Simulation summary

HISS predicts that the (100) surface of Ag7Cu2 in P-1 (9.6 Å film) (remark: doubtful: a label or description may not fit the structure that was computed) has a work function of 3.95 eV. vdW-DF2 predicts that an iodine atom occupying a selenium lattice site (next to 3 Sn) in a sheet of Sn3TeSe8 (site fraction 1/24) has a work function of 5.76 eV. DFT-HSE06 predicts that the (001) surface of Ta5NbMo6 in Immm (13.5 Å film) has a work function of 4.70 eV. DFT-PBEsol predicts that ordered W0.6Mo0.4(010) in Fmmm (t_film = 4.5 Å) has a work function of 4.61 eV. BLYP gives a (110) slab of NbPdZn2 (~8 Å thick, indexed on the ordered crystal's axes, outermost Nb replaced by W) a work function of 3.71 eV. DFT-PBEsol predicts that a (010) slab of IrTe5 (roughly 8 Å in thickness, outermost Te sites occupied by S) has a work function of 5.13 eV. DFT-PBEsol gives La5P4S(110) in I4/mmm (t_film = 11.9 Å) a work function of 3.18 eV. HSEsol predicts that Sr2PdAuIn4(010) in Amm2 (t_film = 11.4 Å) has a work function of 3.59 eV. TASK predicts that La2PdAl6(10-10) in P-3m1 (t_film = 10.5 Å) has a work function of 2.61 eV. DFT-r2SCAN predicts that a (001) slab of Ca3InGa (approximately 8 Å in thickness, {110}-oriented in the parent tetragonal frame, lithium in place of the outermost calcium) has a work function of 3.63 eV. DFT-r2SCAN predicts that V5Mo4(110) in I4/mmm (t_film = 6.4 Å) has a work function of 4.80 eV. DFT-HSE06 predicts that a (101) slab of Ag2In (≈8-Å-thick layer, film plane {610} in the underlying cubic frame, outermost In exchanged for Bi) has a work function of 4.16 eV.